DFT results

PBEsol on r²SCAN+rVV10 geometries predicts that a slab model of the orthorhombic Pbcn ZrO2 (011) surface (free-standing, 8 cation layers) (pristine surface, indexed using lattice parameters 5.0, 5.6 and 5.2 Å) (remark: not checked against measurements) has a parent-crystal ΔE vs. bulk monoclinic (P21/c) of 159.5 meV per cation.